Computed values

r2SCAN on HSE06 geometries run on Si-I, tin–iron complex (Sn_Si–Fe_i), charge +1, spin 3/2, about C2v symmetry, nucleus: Fe with 9 Si at 2.42 to 2.79 Å and 1 Sn at 2.76 Å, part of the defect and with the most spin finished: spin-up minus spin-down electron count in the atom's Voronoi cell = 2.572 electrons